r2SCAN ΔSCF on r2SCAN+rVV10 geometries run on (-111)-oriented monoclinic HfO2 after surface hydroxylation (2.3 × 10¹⁴ terminal and 2.3 × 10¹⁴ bridging OH groups/cm²), O atom (in H2O2Zr; bonded to H and Zr, and to Hf of the surface) of the adsorbed product of the step O-H* + O-Zr(OH)3* → (O)2Zr(OH)2* + H2O (earlier: ZrCl4 binds at O-H and loses Cl as HCl, then H2O replaces the grafted group's Cl with OH, releasing HCl (three times)), adsorbed at an areal density of 0.76/nm² (remark: its lab check passed, but had no case like this; the product may have lower forms) finished: core-level O 1s binding energy (from the vacuum level of the adsorbate-free surface, calibrated to one measured line) = 537.19 eV, core-level O 1s binding-energy shift (relative to the substrate's own line) = 1.99 eV, initial-state part of the O 1s shift (relative to the substrate's own line) = 0.95 eV, final-state (screening) part of the O 1s shift (relative to the substrate's own line) = 1.04 eV
r2SCAN ΔSCF on r2SCAN+rVV10 geometries run on dried amorphous SiO2, with strained, exposed Si and 1.4 free OH per nm², surface O atom (bonded to 2 Si, and to Zr of the adsorbate; 0.6 Å below the adsorbate-free surface's top heavy atom) beside intact adsorbed Zr(NEtMe)4, coverage 0.69 per nm² (remark: its lab check passed, but had no case like this; one small patch, and a learned potential made the glass; the surface is metastable, as it has a lower form; at best metastable, as a reacted form is lower) finished: core-level O 1s binding energy (from the vacuum level of the adsorbate-free surface, calibrated to one measured line) = 536.99 eV, core-level O 1s binding-energy shift (relative to the substrate's own line) = -1.18 eV, initial-state part of the O 1s shift (relative to the substrate's own line) = -0.37 eV, final-state (screening) part of the O 1s shift (relative to the substrate's own line) = -0.81 eV